Simulation summary

Q: What does r2SCAN+rVV10 give for Cs3KAu2Sb2 (Pm)?
A: The mean Bader atomic volume of cesium is 39.8 Å³, the mean Bader atomic volume of potassium is 25.3 Å³, the mean Bader atomic volume of gold is 34.8 Å³ and the mean Bader atomic volume of antimony is 49.0 Å³.

Task: estimate the r2SCAN meta-GGA result for Ag2RuO4 (C2/m).
Answer: C46 -6.0 GPa

Task: estimate the HSE06 hybrid DFT result for Mg2HfSnN4 (P2/m).
Answer: theoretical band gap 2.81 eV

Q: What does r2SCAN shifted to the HSE06 gap give for NaRu(CO3)2 (R-3)?
A: The ordinary refractive index at 589 nm is 2.15 and the refractive index n in the crystallographic c direction at λ = 589 nm is 1.69.